DFT results

At the r2SCAN meta-GGA level, the point defect Au_Ga in LaCu2GaGe (I4mm, No. 107) (substitution level 1/5) shows a density of states N(E) averaged over approximately EF ± 0.4 eV of 0.396 states/eV per atom. At the r2SCAN+D3(BJ) level, ordered HfS1.2Se0.8 (C2/m, No. 12) shows a volume per atom of 23.6 A^3/atom. According to r2SCAN meta-GGA, Sc2Se (I4/mmm, No. 139) has a unit-cell edge length a of 3.889 Å, a unit-cell parameter c of 15.38 Å, a mass density of 4.821 g cm⁻³, a mean NN distance of 2.773 Å and an average bond length from Se to its 9 closest atoms of 2.844 Å. According to r2SCAN meta-GGA, the neutral point defect La_Pd (site 3 of 4) in LaHf2Pd9 (P4/mmm, No. 123) (24-atom supercell, referenced to the pure elements) has an E_form of 4.54 eV. At the GAM level, Ag2SnS2Te (Cmc21) shows a harmonic mean of the directional hole effective masses of 0.280 m₀. At the r2SCAN meta-GGA level, the point defect O_F in cubic perovskite cesium strontium fluoride (substitution level 1/21) shows a net magnetic moment of the simulation cell (spin only) of 1 μ_B and a largest on-site spin moment of 0.925 μ_B. According to r2SCAN meta-GGA, Ti2RhSi2 (P4/mbm, No. 127) has a density of states N(E) averaged over approximately EF ± 0.4 eV of 0.500 states/eV per atom. At the PET-OMat-S (machine-learned potential) level, a neutral Zn vacancy (site 2 of 3) in HgZn2S3 (Pmm2) (48-atom cell, from the pure elements) shows an E_form of 3.30 eV. At the HSE06 hybrid DFT level, CoPt2Ni4 (P-1) shows a total magnetic moment per atom of 0.93 Bohr magnetons per atom. According to r2SCAN+SOC, the (010) surface of AuAl (Pnma) (5.3 Å film) has a surface energy γ of 1.22 J/m². According to PET-MAD-S 1.6 (machine-learned potential), Nb3V8Ru (R3m, No. 160) has an enthalpy of formation of -0.01 eV atom⁻¹. According to PET-OMAD-S (machine-learned potential), Hf3ZrPd4Ge4 (Cm) has a GH of 58.20 GPa, a Young's modulus E in the Hill approximation of 153.7 GPa, a Γ-point frequency of the computational cell's topmost phonon branch of 243.3 cm-1, an energy of mixing ΔE_mix (reference states: ZrPdGe and HfPdGe, both in space group P63mc) of -1.341 meV atom⁻¹, a Hill-averaged Poisson ratio of 0.320 and a polycrystalline longitudinal sound velocity of 4.501 km/s. At the HSE06 hybrid DFT level, the neutral point defect S_P in a sheet of CaPS3 (simulation box of 40 atoms) shows a theoretical max. energy gap near EF of 1.632 eV, a theoretical HOMO-LUMO energy gap ΔEHL of 1.451 eV, a net magnetic moment of the simulation cell (spin only) of 1 μ_B and a largest on-site spin moment of 0.150 μ_B. According to DFT-LDA, a (110)-oriented surface of MgPtAs (F-43m, No. 216) (t_film = 6.4 Å) (remark: doubtful) has a density of states N(E) averaged over approximately EF ± 0.2 eV of 0.452 states/eV per atom. According to DFT (PBEsol), a (110)-oriented surface of Ti5Rh4Pd (P4/mmm, No. 123) (t_film = 8.2 Å) has an E_vac − EF of 4.23 eV. According to MS-B86bl, the point defect Pd_Si in β-silicon nitride (P63/m, No. 176) (substitution level 1/18) has a net magnetic moment of the simulation cell (spin only) of 1.999 μ_B and a largest on-site spin moment of 0.790 μ_B. According to r2SCAN+SOC, the neutral point defect Va_Sr in Sr6Mg2N (Fm-3m, No. 225) (36-atom supercell, referenced to the pure elements) has an E_form of 1.11 eV. At the DFT (PBEsol) level, Cd2SnS2Se (P3m1, No. 156) shows an enthalpy of formation of -0.51 eV atom⁻¹. According to MGGAC, a (10-10)-oriented surface of NiAs-type aluminum phosphide (t_film = 9.3 Å) has a density of states N(E) averaged over approximately EF ± 0.2 eV of 0.128 states/eV per atom. At the HSE06 hybrid DFT level, rhombohedral scandium fluoride (R-3c, No. 167) shows a theoretical max. energy gap near EF of 8.892 eV and a theoretical HOMO-LUMO energy gap ΔEHL of 8.892 eV. According to rev-vdW-DF2, InSbO3 (R-3, No. 148) has a conduction-band effective mass of 1.36 m₀. At the PET-OMat-S (machine-learned potential) level, Zr2NiAsP (P63/mmc, No. 194) shows a lowest optical phonon frequency at Γ (imaginary shown as negative) of 76.66 cm-1. According to DFT-LDA, a (110) film of Ru2CoCuAl4 (~8 Å thick, outermost Al replaced by Ir) has a total magnetic moment per atom of 0.10 Bohr magnetons per atom. At the DFT (PBEsol) level, a neutral Se vacancy (site 2 of 2) in Cd5Zn5S8Se2 (Cm) (40-atom cell, from the pure elements) shows an E_form of 2.83 eV. At the SCAN+rVV10 level, the point defect W_Cu (site 2 of 2) in kesterite-type Cu2ZnGeTe4 (substitution level 1/8) (remark: doubtful: it includes the strain energy of another functional's geometry) shows a ΔE_sub of 3.42 eV. At the r2SCAN meta-GGA level, the point defect P_O (site 2 of 2) in germanium dioxide (GeO2) (I-4, No. 82) (substitution level 1/24) shows a net magnetic moment of the simulation cell (spin only) of 1 μ_B and a largest on-site spin moment of 0.493 μ_B. At the r2SCAN meta-GGA level, the neutral point defect Va_Ru (site 2 of 3) in Ti2Ru3Ir3Al4 (Imm2, No. 44) (simulation box of 24 atoms) shows an average displacement of first-nearest-neighbor atoms away from the defect site of -0.014 Å and a maximum atomic displacement in the host lattice of 0.058 Å. According to DFT (PBEsol), the neutral point defect Va_Zn (site 3 of 6) in MgZn6O7 (R3m, No. 160) (42-atom supercell, referenced to the pure elements) has an E_form of 5.61 eV. At the CAM-B3LYP level, the point defect Se_Te (site 7 of 7) in MgHg6Te7 (Cm, No. 8) (substitution level 1/21) shows a theoretical max. energy gap near EF of 2.264 eV and a theoretical HOMO-LUMO energy gap ΔEHL of 2.264 eV. At the HSE06+D3(BJ) level, the point defect Cu_Ta in 2H-tantalum diselenide (substitution level 1/8) shows a density of states N(E) averaged over approximately EF ± 0.4 eV of 0.338 states/eV per atom. At the DFT (PBEsol) level, MgEr2 (I4/mmm, No. 139) shows a total magnetic moment per atom of 1.50 Bohr magnetons per atom. According to HSE06 hybrid DFT, NaFeH3 (P63/mmc, No. 194) (remark: doubtful: the run may have ended in a false, metastable or unconverged electronic or spin state) has a density of states N(E) averaged over approximately EF ± 0.2 eV of 0.184 states/eV per atom, a spin polarisation of the electronic states near the Fermi level of -60.50 % and a largest on-site spin moment of 2.243 μ_B.